Crystal  Method  Result
C (110) [Fd-3m] grown on SrMg2N2 (0001) [P-3m1], lattice match 2  r²SCAN+rVV10  minimum atom–atom distance between film and substrate 2.28 angstrom
ScPt3 (100) [Pm-3m] grown on ZnTe (100) [F-43m]  r²SCAN+rVV10  minimum atom–atom distance between film and substrate 2.49 angstrom; interfacial dipole -0.625 eV
LuS (100) [Fm-3m] grown on SrO (100) [Fm-3m], lattice match 2  r²SCAN+rVV10  minimum atom–atom distance between film and substrate 2.05 angstrom; interfacial dipole 1.65 eV
LiCl (100) [Fm-3m] grown on C (100) [Fd-3m]  r²SCAN+rVV10  minimum atom–atom distance between film and substrate 2.66 angstrom; interfacial dipole -0.0117 eV
Pt (111) [Fm-3m] grown on InF3 (0001) [R-3c]  r²SCAN+rVV10  minimum atom–atom distance between film and substrate 2.12 angstrom; interfacial dipole -0.614 eV
Au (111) [Fm-3m] grown on BaTe (100) [Fm-3m]  r²SCAN+rVV10  minimum atom–atom distance between film and substrate 2.83 angstrom; interfacial dipole 1.93 eV
Al (111) [Fm-3m] grown on BN (0001) [P6_3/mmc]  r²SCAN+rVV10  minimum atom–atom distance between film and substrate 3.68 angstrom; interfacial dipole 0.465 eV
Pd (111) [Fm-3m] grown on InSe (0001) [P6_3/mmc]  r²SCAN+rVV10  minimum atom–atom distance between film and substrate 2.44 angstrom; interfacial dipole 0.642 eV